1. SrF2 [Fm-3m], fluorite-type structure, in shear on (001) along [100], other stresses relaxed: r2SCAN meta-GGA shear modulus G at small strain 33 GPa